Computed values

Task: estimate the r²SCAN result for Be on Ga's site next to a vacancy of As in CuAu-I ordered InGaAs2 (P-4m2) (In and Ga in alternate (001) planes (the real alloy is mostly random), charge +2, Cs symmetry, local vibrational mode: the highest of 3, mainly a stretch of As-Be).
Answer: fraction of the mode's kinetic energy localized on the defect's Be atom 0.93, modal KE fraction (As neighbour, 2.21 Å from defect Be) 0.05 and angle between the c axis and the displacement of the defect Be atom 39 °

Q: What does r²SCAN give for Al on Zn's site next to N on Se's site in zinc-blende ZnSe (F-43m) (charge 0, C3v symmetry, local vibrational mode: the highest of 4, shared by the defect's Al and N)?
A: The fraction of the mode's kinetic energy localized on the defect's N atom is 0.75, the fraction of the mode's kinetic energy localized on the defect's Al atom is 0.25 and the tilt of the defect N atom's oscillation direction away from ⟨111⟩ is 0 °.